First-principles data

## amorphous indium gallium zinc oxide with an atomic ratio of In:Ga:Zn = 2:3:1, Ga atom (bonded to 4 O; 3.34 Å from the defect) at interstitial H (charge +1; as a hydroxyl; nearest metals Ga at 2.5 Å, Ga at 2.6 Å, Ga at 2.6 Å, Zn at 2.7 Å and In at 2.8 Å)
r2SCAN results
remark: not checked against measurements; a learned potential made the glass; without the cell's charged background, about 0.2 eV higher per unit of positive charge; with the core hole its sign may differ
Ga 1s BE shift (initial state only) vs. mean Ga BE of the defect-free film: 0.15 eV
Ga 1s binding energy shift without final-state effects, relative to the same atom in the absence of the defect: 0.08 eV

## Ga-Zn-O in the amorphous phase (Ga:Zn at. ratio 1:1), Ga atom (bonded to 4 O; 3.99 Å from the defect) at an O vacancy holding two H (charge 0; as two H on metals; the missing O was bonded to 2 Ga and 1 Zn; nearest metals Ga at 1.8 Å, Ga at 2.1 Å, Zn at 2.1 Å, Ga at 3.5 Å and Zn at 3.7 Å)
r2SCAN results
remark: not checked against measurements; a learned potential made the glass; with the core hole its sign may differ
Ga 1s BE shift (initial state only) vs. mean Ga BE of the defect-free film: 0.10 eV
Ga 1s binding energy shift without final-state effects, relative to the same atom in the absence of the defect: 0.05 eV

## amorphous In-Ga oxide (In:Ga = 1:2), Ga atom (bonded to 5 O; 2.47 Å from the defect) at interstitial H (charge +1; as a hydroxyl; nearest metals Ga at 2.3 Å, Ga at 2.5 Å, Ga at 2.6 Å, In at 2.8 Å and In at 2.9 Å)
r2SCAN results
remark: not checked against measurements; a learned potential made the glass; without the cell's charged background, about 0.2 eV higher per unit of positive charge; with the core hole its sign may differ
Ga 1s BE shift (initial state only) vs. mean Ga BE of the defect-free film: 0.58 eV
Ga 1s binding energy shift without final-state effects, relative to the same atom in the absence of the defect: 0.45 eV

## amorphous Ga-Zn oxide (Ga:Zn = 5:1), Ga atom (bonded to 4 O; 2.98 Å from the defect) at interstitial H (charge -1; as H on metal; nearest metals Ga at 1.5 Å, Zn at 2.2 Å, Ga at 2.7 Å, Ga at 3.0 Å and Ga at 3.3 Å)
r2SCAN results
remark: not checked against measurements; a learned potential made the glass; usually not the lowest form at this charge; includes a lasting rearrangement of the glass; without the cell's charged background, about 0.2 eV higher per unit of positive charge; with the core hole its sign may differ
Ga 1s BE shift (initial state only) vs. mean Ga BE of the defect-free film: 0.06 eV
Ga 1s binding energy shift without final-state effects, relative to the same atom in the absence of the defect: 0.11 eV

## amorphous In-Ga-Zn oxide (In:Ga:Zn = 1:4:1), Ga atom (bonded to 4 O; 3.42 Å from the defect) at an O vacancy holding one H (charge -1; as H on metal; the missing O was bonded to 1 In, 2 Ga and 1 Zn; nearest metals Ga at 1.7 Å, Zn at 2.1 Å, In at 2.3 Å, Ga at 2.6 Å and Ga at 3.4 Å)
r2SCAN results
remark: not checked against measurements; a learned potential made the glass; metals trap two of the electrons, and in HSE06 such forms are almost never as stable as charge +1; includes a lasting rearrangement of the glass; without the cell's charged background, about 0.2 eV higher per unit of positive charge; with the core hole its sign may differ
Ga 1s BE shift (initial state only) vs. mean Ga BE of the defect-free film: -0.34 eV
Ga 1s binding energy shift without final-state effects, relative to the same atom in the absence of the defect: 0.00 eV

## In-Ga-O in the amorphous phase (In:Ga at. ratio 1:5), Ga atom (bonded to 4 O; to 5 O without the defect; 2.22 Å from the defect) at an O vacancy (charge +2; the missing O was bonded to 2 In and 2 Ga; nearest metals Ga at 1.7 Å, Ga at 2.2 Å, In at 2.5 Å, In at 2.9 Å and Ga at 3.1 Å)
r2SCAN results
remark: not checked against measurements; a learned potential made the glass; includes a lasting rearrangement of the glass; without the cell's charged background, about 0.2 eV higher per unit of positive charge; with the core hole its sign may differ
Ga 1s BE shift (initial state only) vs. mean Ga BE of the defect-free film: 0.58 eV
Ga 1s binding energy shift without final-state effects, relative to the same atom in the absence of the defect: 0.32 eV

## amorphous indium gallium zinc oxide with an atomic ratio of In:Ga:Zn = 1:2:1, Ga atom (bonded to 4 O; 3.00 Å from the defect) at interstitial H (charge +1; as a hydroxyl; nearest metals Ga at 2.5 Å, Zn at 2.5 Å, Zn at 2.6 Å, In at 2.8 Å and Ga at 3.0 Å)
r2SCAN results
remark: not checked against measurements; a learned potential made the glass; without the cell's charged background, about 0.2 eV higher per unit of positive charge; with the core hole its sign may differ
Ga 1s BE shift (initial state only) vs. mean Ga BE of the defect-free film: 0.33 eV
Ga 1s binding energy shift without final-state effects, relative to the same atom in the absence of the defect: -0.28 eV

## amorphous Ga-Zn oxide (Ga:Zn = 2:1), Ga atom (bonded to 4 O; 3.80 Å from the defect) at an O vacancy holding two H (charge 0; as two H on metals; the missing O was bonded to 2 Ga and 2 Zn; nearest metals Ga at 2.2 Å, Ga at 2.4 Å, Zn at 2.5 Å, Zn at 2.6 Å and Ga at 3.6 Å)
r2SCAN results
remark: not checked against measurements; a learned potential made the glass; with the core hole its sign may differ
Ga 1s BE shift (initial state only) vs. mean Ga BE of the defect-free film: -0.22 eV
Ga 1s binding energy shift without final-state effects, relative to the same atom in the absence of the defect: 0.10 eV